First-principles data

Q: What does r2SCAN+rVV10 give for BiLaSr (No. 139)?
A: The states at Fermi level with spin-orbit coupling is 0.67 per eV per atom.

Task: estimate the r²SCAN result for Au5Ca4Cu2 (No. 10).
Answer: states at Fermi level with spin-orbit coupling 0.33 per eV per atom

Q: What does r²SCAN give for HfZr4N (C2/c)?
A: The states at Fermi level with spin-orbit coupling is 0.62 per eV per atom and the cohesive energy with spin-orbit coupling is 6.20 eV/atom.

Task: estimate the r²SCAN result for BiPd2Pt (No. 51).
Answer: states at Fermi level with spin-orbit coupling 0.43 per eV per atom